InGaZnO4 (amorphous, low density, 4.75 g/cm³), O atom (bonded to 4 Zn; 2.64 Å from the defect) at an O vacancy holding one H (charge -1; as H on metal; the missing O was bonded to 2 In and 1 Zn; nearest metals In at 2.1 Å, In at 2.1 Å, Zn at 2.2 Å, Zn at 2.7 Å and Zn at 3.6 Å) | r²SCAN (remark: not checked against measurements; a learned potential made the glass; metals trap two of the electrons, and in HSE06 such forms are almost never as stable as charge +1; without the cell's charged background, about 0.2 eV higher per unit of positive charge; with the core hole its sign may differ) | initial-state O 1s binding-energy shift (relative to its element's mean in the defect-free film) -0.33 eV | initial-state O 1s binding-energy shift (relative to the same atom without the defect) -0.23 eV